ωB97M-V with measured sublimation enthalpies and rev-vdW-DF2's formation energy of the solid gives the reaction Cu(hfac)(cod)(g) + 2 Al(CH3CH(CH2)CH3)3(g) → CuAl2(s) + cod(g) + 3/5 CF2CCHCCF(g) + 11/10 CH3CH(CH3)CH3(g) + 49/10 CH3C(CH2)CH3(g) + 2 CO(g) + 21/5 HF(g) (cod: 1,5-cyclooctadiene, hfac: hexafluoroacetylacetonate) (remark: this method missed its lab check) a reaction enthalpy at 298 K of 4.88 eV.
CCSD(T) with measured sublimation enthalpies gives the reaction WOF4(g) + SiH(CH3)3(g) → W(s) + SiF4(g) + CO(g) + H2(g) + 2 CH4(g) a reaction enthalpy at 298 K of -2.37 eV.
ωB97M(2) with measured sublimation enthalpies and rev-vdW-DF2's formation energy of the solid gives the reaction Ti(CH3CH(CH3)O)4(g) + 3 Al(CH3)3(g) → Al3Ti(s) + 4 CH3CHCH2(g) + 5/3 CH3CCH(g) + 4 CO(g) + 73/6 H2(g) (remark: the same calculation in ωB97M-V missed its lab check) a reaction enthalpy at 298 K of 15.70 eV.
ωB97M-V with measured sublimation enthalpies predicts that the reaction MoO2F2(g) + 3 CH3OH(g) → Mo(s) + 3 HCHO(g) + 2 H2O(g) + 2 HF(g) (remark: this method missed its lab check) has a reaction enthalpy at 298 K of 1.84 eV.
ωB97M-V with measured sublimation enthalpies and rev-vdW-DF2's formation energy of the solid predicts that the reaction Ti(N(CH3)2)4(g) + 2/3 Si3H8(g) → TiSi2(s) + 2 HN(CH3)2(g) + 2 CH3NCH2(g) + 8/3 H2(g) (remark: this method missed its lab check) has a reaction enthalpy at 298 K of 0.97 eV.
ωB97M-V with measured sublimation enthalpies gives the reaction NiCp2(g) + 10 NH3(g) → Ni(s) + 10 HCN(g) + 15 H2(g) (remark: this method missed its lab check) a reaction enthalpy at 298 K of 16.24 eV.
CCSD(T) with measured sublimation enthalpies and rev-vdW-DF2's formation energy of the solid predicts that the reaction Ru(Me-amd)2(CO)2(g) + Al(C2H5)3(g) → RuAl(s) + 5 C2H4(g) + 4 HCN(g) + 2 CO(g) + 9/2 H2(g) (Me-amd: N,N'-dimethylacetamidinate) has a reaction enthalpy at 298 K of 7.95 eV.
ωB97M(2) with measured sublimation enthalpies gives the reaction 1/2 [Cu(iPr-amd)]2(g) + 1/2 N2O(g) → Cu(s) + CH3CH(CH3)NC(CH3)NC(CH3)CH3(g) + 1/2 N2(g) + 1/2 H2O(g) (iPr-amd: N,N'-diisopropylacetamidinate) (remark: the same calculation in ωB97M-V missed its lab check) a reaction enthalpy at 298 K of -0.81 eV.
ωB97M-V with measured sublimation enthalpies gives the reaction Ru(hfac)2(CO)2(g) + 11 Zn(C2H5)2(g) → Ru(s) + 11 Zn(g) + 25 C2H4(g) + 6 CO(g) + 12 HF(g) (hfac: hexafluoroacetylacetonate) (remark: this method missed its lab check) a reaction enthalpy at 298 K of 20.29 eV.
ωB97M(2) with measured sublimation enthalpies gives the reaction Rh(cod)Cp(g) + 5/18 (CH3)3CNH2(g) → Rh(s) + cod(g) + 35/18 CH3CCH(g) + 5/18 HCN(g) (cod: 1,5-cyclooctadiene) (remark: the same calculation in ωB97M-V missed its lab check) a reaction enthalpy at 298 K of 3.73 eV.
CCSD(T) with measured sublimation enthalpies predicts that the reaction Ir(MeCp)(cod)(g) + 51/10 N2H4(g) → Ir(s) + 51/5 HCN(g) + 7 H2(g) + 19/5 CH4(g) (cod: 1,5-cyclooctadiene) has a reaction enthalpy at 298 K of 4.10 eV.
ωB97M(2) with measured sublimation enthalpies and rev-vdW-DF2's formation energy of the solid predicts that Mo(N(CH₃)₂)4(gas) + 2 SiH₃CH₃(gas) → MoSi₂(solid) + 4 CH₃NCH₂(gas) + 4 H₂(gas) + 2 CH₄(gas) (remark: the same calculation in ωB97M-V missed its lab check) has a reaction enthalpy at 298 K of 0.15 eV.
ωB97M-V with measured sublimation enthalpies and rev-vdW-DF2's formation energy of the solid predicts that the reaction Ni(acac)2(g) + 1/2 Si2H6(g) → NiSi(s) + 2 Hacac(g) + 1/2 H2(g) (Hacac: acetylacetone (enol), acac: acetylacetonate) (remark: this method missed its lab check) has a reaction enthalpy at 298 K of -1.89 eV.
ωB97M(2) with measured sublimation enthalpies and rev-vdW-DF2's formation energy of the solid predicts that the reaction Sc(acac)3(g) + SiH3N(CH3)2(g) → ScSi(s) + 9/4 CH3C(O)CHCCH2(g) + CH3NCH2(g) + 15/4 CO(g) + 23/4 H2(g) (acac: acetylacetonate) (remark: the same calculation in ωB97M-V missed its lab check) has a reaction enthalpy at 298 K of 14.26 eV.
ωB97M(2) with measured sublimation enthalpies and rev-vdW-DF2's formation energy of the solid gives the reaction Co(Me-amd)2(g) + 2/3 Si3H8(g) → CoSi2(s) + 2 CH3CHNCH3(g) + 2 HCN(g) + 11/3 H2(g) (Me-amd: N,N'-dimethylacetamidinate) (remark: the same calculation in ωB97M-V missed its lab check) a reaction enthalpy at 298 K of 0.08 eV.
ωB97M-V with measured sublimation enthalpies and rev-vdW-DF2's formation energy of the solid gives the reaction Ni(iPr-amd)2(g) + 3/4 [AlH(CH3)2]2(g) → NiAl(s) + 1/2 Al(CH3)3(g) + 2 CH3CH(CH3)NC(CH3)NC(CH3)CH3(g) + H2(g) + 3/2 CH4(g) (iPr-amd: N,N'-diisopropylacetamidinate) (remark: this method missed its lab check) a reaction enthalpy at 298 K of -1.08 eV.
CCSD(T) with measured sublimation enthalpies and rev-vdW-DF2's formation energy of the solid predicts that the reaction 6 Al(CH3)3(g) + 1/2 [ScI3]2(g) → Al3Sc(s) + 3 AlI(g) + 18 CH3(g) has a reaction enthalpy at 298 K of 35.27 eV.
ωB97M(2) with measured sublimation enthalpies and rev-vdW-DF2's formation energy of the solid gives the reaction Ni(EtCp)2(g) + Si2H6(g) → NiSi2(s) + EtCpH(g) + cyclo[C(CHCH3)CHCHCHCH](g) + 3 H2(g) (EtCpH: 1-ethylcyclopentadiene) (remark: the same calculation in ωB97M-V missed its lab check) a reaction enthalpy at 298 K of -0.28 eV.
ωB97M-V with measured sublimation enthalpies predicts that the reaction Co(tmeda)Cl2(g) + SiH4(g) → Co(s) + CH3N(CH3)CHCHN(CH3)CH3(g) + SiCl2(g) + 3 H2(g) (tmeda: tetramethylethylenediamine) (remark: this method missed its lab check) has a reaction enthalpy at 298 K of 2.22 eV.
ωB97M(2) with measured sublimation enthalpies and rev-vdW-DF2's formation energy of the solid gives the reaction Co(EtCp)2(g) + AlH(CH3)2(g) → CoAl(s) + 2 cyclo[C(CHCH3)CHCHCHCH](g) + 1/2 H2(g) + 2 CH4(g) (remark: the same calculation in ωB97M-V missed its lab check) a reaction enthalpy at 298 K of 0.58 eV.
ωB97M-V with measured sublimation enthalpies and rev-vdW-DF2's formation energy of the solid predicts that the reaction 1/2 [Cu(Me-amd)]2(g) + 2 [AlH(CH3)2]2(g) → CuAl(s) + Al(Me-amd)(CH3)2(g) + 2 Al(CH3)3(g) + 2 H2(g) (Me-amd: N,N'-dimethylacetamidinate) (remark: this method missed its lab check) has a reaction enthalpy at 298 K of -1.24 eV.
ωB97M-V with measured sublimation enthalpies and rev-vdW-DF2's formation energy of the solid gives the reaction 5 ScCp3(g) + 3 SiCl4(g) + 27/2 H2(g) → Sc5Si3(s) + 15 CpH(g) + 12 HCl(g) (remark: this method missed its lab check) a reaction enthalpy at 298 K of 19.42 eV.
ωB97M(2) with measured sublimation enthalpies and rev-vdW-DF2's formation energy of the solid gives the reaction 2 Ni(iPr-amd)2(g) + 3/2 SiH3Cl(g) → Ni2Si(s) + 4 CH3CH(CH3)NC(CH3)NC(CH3)CH3(g) + 1/2 SiHCl3(g) + 4 H2(g) (iPr-amd: N,N'-diisopropylacetamidinate) (remark: the same calculation in ωB97M-V missed its lab check) a reaction enthalpy at 298 K of -0.09 eV.
ωB97M(2) with measured sublimation enthalpies predicts that the reaction Ti(N(CH3)2)4(g) → Ti(s) + 4 HCN(g) + 2 H2(g) + 4 CH4(g) (remark: the same calculation in ωB97M-V missed its lab check) has a reaction enthalpy at 298 K of 4.80 eV.
CCSD(T) with measured sublimation enthalpies predicts that the reaction Pt(MeCp)(CH3)3(g) + 9 HCOOH(g) → Pt(s) + 18 CO(g) + 17 H2(g) has a reaction enthalpy at 298 K of 12.29 eV.